Computed values

We ran HSE06 hybrid DFT on a neutral Ga vacancy (site 1 of 6) in InGa6AlSb8 in P1 (32-atom cell, from the pure elements) (remark: doubtful: it includes the strain energy of another functional's geometry) and found that its formation enthalpy is 2.8 eV.
We ran DFT (PBEsol) on monoclinic UCrO<sub>4</sub>(001) in P2<sub>1</sub>/c (8.0 Å film) (remark: doubtful) and found that its vacuum work function is 3.5 eV.
When a neutral Ag vacancy in Ag2InNiF8 in P2/m (24-atom cell) is calculated with r2SCAN+rVV10, the electronic density of states near the Fermi level (within about 0.4 eV) is 0.377 states/eV per atom, the spin polarization near E<sub>F</sub> is 36.42 %, the cell spin magnetic moment is 0.999 μB and the largest atomic spin magnetic moment is 1.376 μB.
When the (101) surface of CsSrBi in P4/nmm (9.6 Å film) is calculated with DFT-LDA, the electron affinity (EA) is 2.2 eV.
When orthorhombic Sc<sub>2</sub>MnRh<sub>3</sub>(100) in Cmmm (4.4 Å film) is calculated with HSE06 hybrid DFT, the theoretical VBM–CBM gap is 0.0 eV.
When Ga on the Au site in tetragonal Hf<sub>5</sub>Co<sub>2</sub>Au in I4/mcm (1 in 4) is calculated with HSE06 hybrid DFT, the electronic density of states near the Fermi level (within about 0.4 eV) is 0.660 states/eV per atom.
We ran r2SCAN+SOC on hexagonal Hf<sub>4</sub>C<sub>2</sub>AsSe(11-20) in P-6m2 (6.8 Å film) and found that its vacuum work function is 3.9 eV.
When a neutral Cu vacancy (next to 6 Cu and 6 Si) in Cu3Si2 in R-3m (35-atom cell) is calculated with vdW-DF3-opt2, the electronic density of states near the Fermi level (within about 0.4 eV) is 0.309 states/eV per atom.
When vanadium on the Mo site in tetragonal MoCu in P4/mmm (1 in 16) is calculated with DFT-LDA (remark: doubtful: it includes the strain energy of another functional's geometry), the substitution energy is -0.3 eV.
We ran r2SCAN meta-GGA on Au substituting for Pd in Sc4RhPd2In in R-3m (1 in 8) and found that its substitution energy is 0.1 eV.
We ran HSE06 hybrid DFT on a neutral Mo-on-Nb antisite defect (next to 7 Mo, 6 Nb and 1 Pt) in monoclinic Nb<sub>6</sub>Mo<sub>5</sub>Pt in C2/m (24-atom cell) and found that its electronic density of states near the Fermi level (within about 0.4 eV) is 0.433 states/eV per atom.
When monoclinic Ti<sub>3</sub>CuAl<sub>2</sub>(001) in P2/m (13.7 Å film) is calculated with DFT (PBEsol), the vacuum work function is 4.3 eV.
When Sb on the Pd site in B2 PdCu (1 in 16) is calculated with DFT (PBEsol), the substitution energy is -0.6 eV.
When a neutral Ag monovacancy in orthorhombic Rb<sub>2</sub>AgBr<sub>3</sub>Cl in Amm2 (28-atom cell, from the pure elements) is calculated with HSE06 hybrid DFT (remark: doubtful: it includes the strain energy of another functional's geometry), the formation enthalpy is 2.0 eV.
We ran r2SCAN meta-GGA on hexagonal Ca<sub>2</sub>RuGa<sub>3</sub>(10-10) in P6<sub>3</sub>/mmc (14.2 Å film) and found that its vacuum work function is 2.6 eV.
We ran r2SCAN0 on a neutral S monovacancy (next to 1 Cd, 1 Mg and 2 Zn) in monoclinic Mg<sub>2</sub>CdZn<sub>3</sub>S<sub>6</sub> in Cm (48-atom cell) and found that its theoretical maximum gap around the Fermi energy is 4.070 eV and its theoretical highest occupied to lowest unoccupied eigenvalue gap is 4.070 eV.
We ran r2SCAN+SOC on Ca on the Ta site in C15 Laves phase TaV<sub>2</sub> (1 in 8) and found that its substitution energy is 4.3 eV.
When tetragonal AuCu<sub>2</sub>Zn(100) in I4/mmm (5.6 Å film) is calculated with DFT-LDA (remark: doubtful: it includes the strain energy of another functional's geometry), the E<sub>surf</sub> is 1.8 J/m².
We ran MGGAC on the (110) surface of TaPd in P4/nmm (4.6 Å film) and found that its vacuum work function is 4.4 eV.
We ran HSE06 hybrid DFT on orthorhombic MnCr<sub>2</sub>WO<sub>8</sub>(010) in Cmmm (9.6 Å film) (remark: not the ground state; doubtful: it includes the strain energy of another functional's geometry) and found that its E<sub>surf</sub> is 0.6 J/m².
We ran BLYP on trigonal IrCo<sub>4</sub>Ni<sub>3</sub>(11-20) in P3m1 (3.8 Å film) and found that its electronic density of states near the Fermi level (within about 0.2 eV) is 1.489 states/eV per atom, its spin polarization near E<sub>F</sub> is -58.49 % and its largest atomic spin magnetic moment is 1.935 μB.
When the (11-20) surface of BaMgAuAg in R3m (4.7 Å film) is calculated with DFT-LDA, the electronic density of states near the Fermi level (within about 0.2 eV) is 0.371 states/eV per atom.
When Sc on the Al site in chalcopyrite AgAlS<sub>2</sub> in I-42d (25% Sc) is calculated with HSE06 hybrid DFT, the unit-cell parameter a is 5.755 Å, the c lattice constant is 10.71 Å, the avg. dopant–NN distance (4 neighbors) is 2.435 Å and the per-atom volume change ΔV/V<sub>0</sub> is 3.541 %.
When a neutral Ti monovacancy (next to 3 C) in trigonal Ti<sub>3</sub>CAsN in P-3m1 (48-atom cell) is calculated with DFT (PBEsol), the electronic density of states near the Fermi level (within about 0.4 eV) is 0.407 states/eV per atom.
When a two-dimensional crystal of monoclinic W<sub>4</sub>SnS<sub>10</sub> in Cm (1 layer) is calculated with r2SCAN+rVV10, the theoretical lowest direct bandgap is 0.237 eV.
When tetragonal Pt<sub>12</sub>GaPbAl<sub>2</sub> in I4/mmm is calculated with r2SCAN meta-GGA, the V/N is 15 Å3/atom.
We ran PET-MAD-S 1.6+D3(BJ) (machine-learned potential) on a neutral Ge-on-Ag antisite defect in tetragonal AgCuHgGeTe<sub>4</sub> in I-4 (32-atom cell, from the pure elements) and found that its formation enthalpy is 1.1 eV.
When a (100) film of AuIn3 (about 10 Å thick, with Sn for the outermost In) is calculated with HSE06 hybrid DFT, the electronic density of states near the Fermi level (within about 0.2 eV) is 0.400 states/eV per atom.
When trigonal Mo<sub>2</sub>Al(10-11) in P-3m1 (11.0 Å film) is calculated with HSE12s, the electronic density of states near the Fermi level (within about 0.2 eV) is 0.422 states/eV per atom.
We ran MS1 on Al on the Ti site in A15 Ti<sub>3</sub>Pt (1 in 24) (remark: doubtful: it includes the strain energy of another functional's geometry) and found that its substitution energy is -0.1 eV.
When the (10-10) surface of Ti6In2O in P-3m1 (15.2 Å film) is calculated with DFT (PBEsol), the E<sub>surf</sub> is 1.8 J/m².
We ran LAK on trigonal ordered AlAs<sub>0.25</sub>Sb<sub>0.75</sub> in P3m1 and found that its electron band mass is 0.17 mₑ.